GaN, defect pair of an As atom occupying a N lattice site and the Ga vacancy, charge -2, spin 1/2, about Cs symmetry, nucleus: Ga with 3 N at 1.95 to 1.97 Å and 1 As at 2.36 Å, 2.36 Å from the atom with the most spin, mean of 2 alike | PBEsol on HSE06 geometries (remark: the isotropic part lacks core polarization) | gallium-69 contact hyperfine constant: 101 MHz | axial hyperfine coupling constant b of ⁶⁹Ga (with A∥ = a + 2b): 11.0 MHz